Computed values

amorphous SiO2 film surface with an areal OH density of 4.1/nm², reaction HexSH → C6H13S* + H* (by S-H scission, opening one of the surface's Si-O bonds; HexSH = hexanethiol), supercell area of 1.45 nm² by r2SCAN+rVV10 (remark: not checked against measurements; one patch of a glass that a learned potential made; the slab has a lower form) → ΔE_rxn (separated reactants → adsorbed products) -0.25 eV
polar orthorhombic Hf0.5Zr0.5O2 (space group 29) with cation-site Mg at 3.12% and compensating O vacancies on 1.56% of the O sublattice, film orientation (001), -2% biaxial strain, Zr16Hf15MgO63 simulation cell, one quasi-random structure by r2SCAN+rVV10 → mass per unit volume 8.228 g/cm³, effective IR-active phonon frequency 322 cm^-1
zinc-blende gallium monoarsenide in F-43m, cubic, point defect O_As, charge 0, spin 1/2, about C3v symmetry, nucleus: As with 4 Ga at 2.44 to 2.46 Å, 2.46 Å from the atom with the most spin, mean of 3 alike by r2SCAN on HSE06 geometries (remark: this charge is never the stable one; the isotropic part lacks core polarization; in a test radical the isotropic part was over 25% off the all-electron value) → Fermi contact hyperfine constant of ⁷⁵As 90.5 MHz, ⁷⁵As anisotropic HFCC (A∥ − A_iso)/2 15.1 MHz
gaseous In(OMe), name: methoxoindium by binary-encounter-Bethe (BEB) theory on Hartree-Fock orbitals with an ωB97M-V threshold (remark: not checked against measurements) → total cross section for ionization by electron impact at 70 eV 8.76 Å², total cross section for ionization by electron impact at 100 eV 8.66 Å², total cross section for ionization by electron impact at 200 eV 7.17 Å², total cross section for ionization by electron impact at 500 eV 4.43 Å², total cross section for ionization by electron impact at 1000 eV 2.75 Å²
Sr2Pd3P3 in Immm, orthorhombic, r2SCAN-optimized geometry with lattice parameters a < b < c by r2SCAN + Boltzmann transport with a constant mean free path (remark: not checked against measurements) → three-axis average of the transverse orbital MR at a field-mean free path product of 100 T nm 4.6 %, three-axis average of the transverse orbital MR at a field-mean free path product of 1000 T nm 100 %, longitudinal orbital magnetoresistance Δρ/ρ at Bℓ = 100 T nm, averaged over three axes 1.7 %, longitudinal orbital magnetoresistance Δρ/ρ at Bℓ = 1000 T nm, averaged over three axes 30 %
chlorinated m-HfO2(-111) (2.3 terminal Cl/nm², 6.9 bridging Cl/nm²), MoOCl4 adsorbed, 1.31 nm² supercell, gas pressure 10 Pa by transition-state theory on r2SCAN+rVV10 (remark: not checked against measurements; includes the strain of a crowded layer) → log10 θ_mol,eq (fractional, non-reactive) at 250 °C -7.8
Mn diffusion along the Σ9 (221)[1-10] symmetric tilt grain boundary in fcc Cu by DFT-r2SCAN (remark: this method missed its lab check) → segregation energy referenced to the solute's lowest-energy site in bulk Cu (negative values favor segregation) -0.11 eV
Y3Au2 in P4/mbm, r2SCAN structure by r2SCAN + SOC → ρ₀λ product along a (constant mean free path approximation) 55.8 ×10⁻¹⁶ Ω m², (ρ₀λ)_c, constant mean free path 21.6 ×10⁻¹⁶ Ω m², constant-mean-free-path ρλ (harmonic mean over the three principal axes) 36.5 ×10⁻¹⁶ Ω m²
isolated slab of 6 cation layers cleaved from bulk rutile TiO2 (P42/mnm) along the (101) plane, 2×1 surface unit cell, area 50 Å², H2O adsorbed on both sides, 7 on each by r2SCAN on r2SCAN+rVV10 geometries (remark: the same calculation in r2SCAN+rVV10 missed its lab check) → surface energy γ (mean of both faces, relative to the crystal and free H2O at 0 K) -0.90 J/m2, [E(slab + n H2O) − E(bare slab) − n E(H2O)]/n -0.953 eV
gas-phase reaction GaH2(tBu) → GaH2 + tBu by PBE0-D3(BJ) (remark: not checked against measurements) → enthalpy of bond dissociation at 298 K 249.1 kJ/mol, reaction entropy at 298 K and 1 bar 160 J/(mol K)
a-Si3N4 (4.3 F nm⁻², 4.3 NH nm⁻²), etch step (*N)3SiF + HCl(g) → (*N)2SiClF + *NH (HCl breaking the Si-N back bond), attack on the 1.77 Å bond of the Si with pre-reaction bonds to F (1.58 Å) and N (1.73, 1.77, 1.80 Å), in a cell of 1.16 nm² by HSE06-D3(BJ)//r2SCAN+rVV10 (remark: not checked against measurements; its edge-sharing tetrahedra may be unusually reactive; one patch of a glass that a learned potential made; one site of one small amorphous model; the surface is metastable, as it has a lower form) → E(product) − E(separated reactants) 0.08 eV
atomic O on O-precovered Rh(111) (6.0 O/nm²), A = 1.01 nm² by r2SCAN+rVV10//rev-vdW-DF2 (remark: the same calculation in rev-vdW-DF2 missed its lab check on clean surfaces; the slab's lower magnetic state isn't used) → ΔEf [H2O(g)/H2(g) reference] 0.70 eV, change in adsorption energy relative to the clean surface (positive = weaker binding) 0.54 eV
wz-AlN with a cation-site Sc concentration of 8.33%, +3% biaxially strained (0001) film, disorder represented by a single Al44Sc4N48 SQS, concerted polarization flip through the flat-layered hexagonal structure by DFT (LDA) (remark: not checked against measurements) → energy barrier for polarization reversal 133.1 meV per formula unit, end-point energy difference of the switching path (final minus initial) at fixed dopant arrangement 0.0 meV per formula unit
gas-phase dissociation AlMe3(py)⁻ → AlMe3⁻ + pyridine, py: pyridine by ωB97M-V//ωB97X-D3(BJ) (remark: not checked against measurements) → energy of dissociation at 0 K 2.05 eV
Al(CH3)2Cl + SiHCl3 → Al(SiCl3)(CH3)2 + HCl silylation transition state in the gas phase, along the singlet reaction coordinate by ωB97X-D3(BJ) → interatomic distance R(Al-Cl) of the cleaving bond 2.43 Å, MBO(Al–Cl) for the breaking bond 0.51, interatomic distance R(H-Si) of the cleaving bond 2.06 Å, MBO(H–Si) for the breaking bond 0.23, length of the forming Al–Si bond 2.55 Å, Mayer bond order of the forming Al-Si bond 0.53
polar orthorhombic (Pca21) ZrO2 with Si on 6.25% of the cation sites, clamped to the polar phase's (001) plane at +1% biaxial strain, in its own lowest orientation, one quasi-random Zr30Si2O64 cell by HSE06 on r2SCAN+rVV10 geometries (remark: not checked against measurements; the best-oriented polar phase is strongly distorted) → energy with respect to the monoclinic-phase film 59.5 meV per formula unit